crystal	system	functional	remark	harmonic frequency [cm⁻¹]
α-cristobalite SiO2(101) surface with 4.9 single silanol groups per nm²	gain peak (mostly the antisymmetric C-H stretch of CH3 bonded to N) in the infrared difference spectrum (after less before, reacting groups only, field normal to the surface, 20 cm-1 line width) of the step O-SiMe3* + Sn(NMe2)4 → O-Sn(NMe2)3* + SiMe3(NMe2) (earlier: SiMe3(NMe2) binds at O-H and loses NMe2 as HNMe2), 1.6 nm² cell	r2SCAN+rVV10	such values missed their lab check in r2SCAN+rVV10; the product may have lower forms	3026